Simulation summary

Crystal, Space group, Case, Functional, Remark, E_vac − E_CBM [eV]
B2 cesium bromide, -, "(110) face, 6.0 Å film", PBE, -, 1.3
TaNbO5, "Pmn21, No. 31", "(100) face, 7.7 Å film", PBE+rVV10L, -, 4.1
ordered InTe0.5Se0.25S0.25, -, two-dimensional (2D) nanosheet, HSE06, doubtful, 3.8
monoclinic GaTe, C2/m, "sheet, 2 layers", r²SCAN+D3(BJ), -, 3.5